DFT results

DD-PBE0 on HSE06 geometries run on monoclinic ZrO2, nickel dopant on a zirconium site (Ni_Zr), charge state +1, total spin 1/2, approximate point group C1 (remark: a lower, rearranged state exists) finished: total spin population on the Ni atoms = -0.03 electrons, total spin population on the O atoms = 1.05 electrons, total spin population on the Zr atoms = -0.02 electrons
r²SCAN on HSE06 geometries run on diamond cubic Si in Fd-3m, Sn on Si's site next to interstitial Ni, charge +1, spin 1/2, about Cs symmetry (remark: sensitive to the k-mesh) finished: total spin population on the Ni atoms = 0.17 electrons, total spin population on the Si atoms = 0.76 electrons, total spin population on the Sn atoms = 0.08 electrons